{"formula": "6-atom Pd nanocluster on β-Si₃N₄(101̄0) whose surface holds 4.5 NH₂ and 4.5 NH per nm²", "case": "best structure from the search, no reaction with the substrate", "xc": "rev-vdW-DF2", "remark": "the same calculation in r2SCAN+rVV10 missed its lab check; may include a change of the surface itself; an atom lies within the surface", "E_b/n relative to isolated adatoms (positive = attractive) [eV]": 0.86, "energy to remove one atom from the cluster as an isolated adatom [eV]": 0.99}
{"formula": "6-atom Co cluster supported on α-cristobalite SiO₂(101) with a single-silanol density of 4.9 nm⁻²", "case": "best structure from the search, no reaction with the substrate", "xc": "HSE06+D3(BJ)//r2SCAN+rVV10", "remark": "the same calculation in r2SCAN+rVV10 missed its lab check; may include a change of the surface itself; a much lower form may have been missed; rests on an intact structure that is metastable against reacting with the surface; the program warned about an electronic state; the flat form may be barely stable, or a saddle; the flat form isn't level", "E_b/n relative to isolated adatoms (positive = attractive) [eV]": 1.15, "E_b/n relative to isolated gas-phase atoms (positive = bound) [eV]": 1.75, "fragmentation energy, N → 4 + 2 atoms, both fragments adsorbed [eV]": 2.14}
{"formula": "a 6-atom Al cluster on bare rutile TiO2(110)", "case": "lowest form found, unreacted with the surface", "xc": "rev-vdW-DF2", "remark": "the same calculation in r2SCAN+rVV10 missed its lab check; an atom lies within the surface; a much lower form counts as reacted only by a slightly stretched bond; includes the cost of raising sunken adatoms to the surface; the intact adatom is only metastable; rests on an intact structure that is metastable against reacting with the surface; the program warned about an electronic state; depends on the slab's thickness", "E_b/n relative to isolated adatoms (positive = attractive) [eV]": -1.10}
{"formula": "1T-PtSe₂-monolayer-supported Sb6 cluster", "case": "best structure from the search, no reaction with the substrate", "xc": "r2SCAN+rVV10", "remark": "this method missed its lab check; the intact adatom is only metastable", "E_b/n relative to isolated adatoms (positive = attractive) [eV]": 1.77, "energy to remove one atom from the cluster as an isolated adatom [eV]": 2.09}
{"formula": "4-atom Al cluster on the bare, p(2×2)-reconstructed Si(100) surface with buckled dimers", "case": "best structure from the search, no reaction with the substrate", "xc": "r2SCAN+rVV10", "remark": "this method missed its lab check", "E_b/n relative to isolated adatoms (positive = attractive) [eV]": 0.53, "energy to remove one atom from the cluster as an isolated adatom [eV]": 0.25, "E/atom above the bulk metal [eV]": -0.07, "fragmentation energy, N → 2 + 2 atoms, both fragments adsorbed [eV]": -0.47}
{"formula": "a 4-atom Co cluster on bare GaN(10-10)", "case": "lowest form found, unreacted with the surface", "xc": "PBEsol", "remark": "the same calculation in r2SCAN+rVV10 missed its lab check; the intact adatom is only metastable; the flat form isn't level", "E_b/n relative to isolated adatoms (positive = attractive) [eV]": 0.93, "energy to remove one atom from the cluster as an isolated adatom [eV]": 1.13}
{"formula": "Nb_5 on TiN(111):NH, with NH in all sites of the next N layer", "case": "best structure from the search, no reaction with the substrate", "xc": "r2SCAN+rVV10", "remark": "this method missed its lab check; a much lower form may have been missed; a larger cell may hold a lower, longer shape; rests on an intact structure that is metastable against reacting with the surface; an idealized termination; the flat form isn't level", "E_b/n relative to isolated adatoms (positive = attractive) [eV]": 0.42, "energy to remove one atom from the cluster as an isolated adatom [eV]": 0.12, "E/atom above the bulk metal [eV]": 1.94, "E_b/n relative to isolated gas-phase atoms (positive = bound) [eV]": 4.82, "fragmentation energy, N → 3 + 2 atoms, both fragments adsorbed [eV]": 0.37}
{"formula": "Nb4/Cu(100)", "case": "best structure from the search, no reaction with the substrate", "xc": "r2SCAN+rVV10", "remark": "this method missed its lab check", "E_b/n relative to isolated adatoms (positive = attractive) [eV]": 1.72, "energy to remove one atom from the cluster as an isolated adatom [eV]": 2.72, "E/atom above the bulk metal [eV]": 1.32, "E_b/n relative to isolated gas-phase atoms (positive = bound) [eV]": 5.44, "fragmentation energy, N → 2 + 2 atoms, both fragments adsorbed [eV]": 2.29}
{"formula": "Sn_4/θ-TaN(0001):NH (1 ML, on the next N sites)", "case": "best structure from the search, no reaction with the substrate", "xc": "r2SCAN+rVV10", "remark": "this method missed its lab check; the program warned about an electronic state; the slab's magnetism may be an artefact; an idealized termination", "E_b/n relative to isolated adatoms (positive = attractive) [eV]": -0.26, "energy to remove one atom from the cluster as an isolated adatom [eV]": 0.59, "E_b/n relative to isolated gas-phase atoms (positive = bound) [eV]": 2.58, "fragmentation energy, N → 2 + 2 atoms, both fragments adsorbed [eV]": 0.98}
{"formula": "palladium cluster (n = 5) on a monolayer MoSe₂ support", "case": "best structure from the search, no reaction with the substrate", "xc": "PBEsol", "remark": "the same calculation in r2SCAN+rVV10 missed its lab check", "E_b/n relative to isolated adatoms (positive = attractive) [eV]": 0.29, "energy to remove one atom from the cluster as an isolated adatom [eV]": 0.48, "E/atom above the bulk metal [eV]": 1.56, "E_b/n relative to isolated gas-phase atoms (positive = bound) [eV]": 2.88, "fragmentation energy, N → 3 + 2 atoms, both fragments adsorbed [eV]": 0.88}